DFT results

formula	case	method	remark	³⁵Cl principal hyperfine coupling constant of smallest magnitude [MHz]	³⁵Cl A-tensor eigenvalue with the middle absolute value [MHz]	³⁵Cl A-tensor eigenvalue with the largest absolute value [MHz]
m-zirconia	F-Cl pair (FO–ClO), charge -1, spin 1/2, on the O site with 3 Zr at a mean 2.09 Å and the O site with 3 Zr at a mean 2.09 Å, about C1 symmetry, nucleus: Cl with 4 Zr at 2.41 to 3.04 Å, 1 F at 2.64 Å and 3 O at 2.64 to 2.76 Å, part of the defect, 2.49 Å from the atom with the most spin	HSE	this charge is never the stable one; the isotropic part lacks core polarization; in a test radical the isotropic part was over 25% off the all-electron value	0.28	-0.88	-1.72